Calculated properties

MnRhCoGa [F-43m], (110) surface, 6.2 Å film by r²SCAN → magnetic moment per atom 1.44 μB per atom
FeCo₃N [R-3m] by GGA-PBEsol → magnetic moment per atom 1.46 μB per atom
Fe3B [Pnma], (010) surface, 16.3 Å film by HSE12s → magnetic moment per atom 2.11 μB per atom
InCo3N [Pm-3m] by GGA-PBEsol → magnetic moment per atom 0.52 μB per atom
BaEu₂Cu₆Al₃ [C2/m] by HSE → magnetic moment per atom 1.24 μB per atom
CoPt₂Cu₄ [P1] by GGA-PBEsol → magnetic moment per atom 0.29 μB per atom
ordered Mo₀.₅W₀.₅PO₄F [P-1] by HSE → magnetic moment per atom 0.11 μB per atom
Co₄Zn [I4/m] by EV93 → magnetic moment per atom 1.27 μB per atom